formula; case; functional; remark; log10 of the forward rate constant in s⁻¹ at 200 °C; log10 of the forward rate constant in s⁻¹ at 300 °C; log10 of the forward rate constant in s⁻¹ at 400 °C; log10 kb (s⁻¹ per site, unit coverages) at 300 °C; log10(sr) at 300 °C, with sr the reactive sticking coefficient without blocking by the layer
N2O(a) → NO(a) + N(a) on Ir(111) precovered with 1.9 hexafluoroacetylacetonato ligands/nm²; 1.61 nm² cell, hfac: hexafluoroacetylacetonate; harmonic transition-state theory on optB88-vdW//rev-vdW-DF2; "the same calculation in rev-vdW-DF2 missed its lab check on clean surfaces' barriers; the barrier may be far too high, as the top wasn't joined to the reactant; no saddle, as the path falls straight to the products"; 10.4; 11.0; 11.4; 0.9; -1.6